{"compound": "RuIr₃", "space_group": "Pm-3m", "method": "rSCAN", "remark": "doubtful", "average Fermi velocity [10⁵ m/s]": 6.627}
{"compound": "L12 Pt3Ag", "space_group": "Pm-3m", "system": "+1.6% uniaxial strain along [001], other dimensions held", "method": "WC", "average Fermi velocity [10⁵ m/s]": 4.125}
{"compound": "Ag₂InAu", "space_group": "P4mm", "system": "on the lattice of AuInSn2", "method": "PBEsol", "remark": "doubtful", "average Fermi velocity [10⁵ m/s]": 8.035}
{"compound": "SnCuAg₂", "space_group": "Amm2", "method": "PBEsol", "remark": "doubtful", "average Fermi velocity [10⁵ m/s]": 10.09}
{"compound": "Ca2PtAu", "space_group": "P4/mmm", "method": "TM", "average Fermi velocity [10⁵ m/s]": 6.854}
{"compound": "GaPdSr", "space_group": "P-6m2", "method": "HSE06", "remark": "doubtful", "average Fermi velocity [10⁵ m/s]": 5.837}
{"compound": "Ag₃Ga", "space_group": "P-6m2", "method": "r²SCAN", "remark": "doubtful", "average Fermi velocity [10⁵ m/s]": 11.39}
{"compound": "RhPd₃", "space_group": "Pm-3m", "system": "on the lattice of Pd3Ag", "method": "r2SCAN+D3(BJ)-ATM", "remark": "doubtful", "average Fermi velocity [10⁵ m/s]": 2.543}